MgHf<sub>4</sub>S<sub>8</sub> (space group C2/m, monoclinic)
functional: r²SCAN
Hf-5d N(E<sub>F</sub>) per eV per Hf atom: 0.79
S-3p N(E<sub>F</sub>) per eV per S atom: 0.098

Sc<sub>5</sub>Pt<sub>2</sub>As (space group I4/mcm, tetragonal)
functional: r²SCAN
reflectance trough wavelength: 440 nm
reflectance R(λ<sub>dip</sub>): 34 %

AgScTe<sub>2</sub>O<sub>8</sub> (space group Cmmm, orthorhombic)
functional: r²SCAN
ΔE<sub>f</sub>: -1.42 eV atom⁻¹

Ag<sub>6</sub>(PF<sub>6</sub>)F<sub>6</sub> (space group R-3, rhombohedral)
functional: r²SCAN
(ρλ)_max (worst transport axis): 388 ×10⁻¹⁶ Ω m²
transport spin polarisation: -99 %

olivine LiMgAsO<sub>4</sub>
functional: r²SCAN shifted to the HSE06 gap
refractive index n<sub>a</sub> at 589 nm: 1.69
refractive index along the b axis at 589 nm: 1.68
refractive index n<sub>c</sub> at 589 nm: 1.75

h-MgO (space group P63/mmc)
functional: r²SCAN
magnitude of C<sub>Q</sub>(O): 0.444 MHz
highest O NQR frequency: 0.133 MHz

Na<sub>2</sub>AuSn<sub>3</sub> (space group P6<sub>3</sub>/mmc, hexagonal)
functional: r²SCAN
imaginary part of the dielectric constant due to interband transitions at 0.5 eV: 16
imaginary part of the dielectric constant due to interband transitions at 0.75 eV: 13
imaginary part of the dielectric constant due to interband transitions at 1 eV: 12
imaginary part of the dielectric constant due to interband transitions at 1.25 eV: 16
imaginary part of the dielectric constant due to interband transitions at 1.5 eV: 19
imaginary part of the dielectric constant due to interband transitions at 2 eV: 31

Zr2Pt9Ge (space group P4/mmm)
functional: r²SCAN
zirconium 4d occupation number per atom: 2.9
E<sub>F</sub>-referenced center of mass of the occupied Zr 4d partial DOS: -4.07 eV
platinum 5d occupation number per atom: 9.0
E<sub>F</sub>-referenced center of mass of the occupied Pt 5d partial DOS: -3.76 eV
germanium 4s occupation number per atom: 1.6
E<sub>F</sub>-referenced center of mass of the occupied Ge 4s partial DOS: -9.24 eV